Calculated properties

PBEsol run on MoP, slab model of the (110) surface, about 8 Å thick finished: WF = 4.48 eV
r2SCAN run on CoSn₄(110) [I4₁/acd], 4.3 Å film finished: WF = 4.45 eV